1. fluorinated α-Al2O3(0001), with 10.2 F per nm², top Al atom (originally bonded to 3 F and 3 O) carrying 3 OCH3 (the surface has 3 F fewer), in a rebuilt form of the surface, 1.37 nm² cell: r2SCAN+rVV10 (remark: the surface has many rebuilt forms, and lower ones may exist) outward displacement of the Al atom 0.08 Å